Simulation summary

- copper (Fm-3m), tin as a solute on the (100) face, substitutional Sn on a mid-terrace top-layer Cu site of unreconstructed vicinal (9 -1 1), 11.4 Å wide terraces, one Sn every 7.6 Å along the [011] step direction: PBEsol (remark: converged only to about 0.04 eV) work function change relative to the clean surface 0.00 eV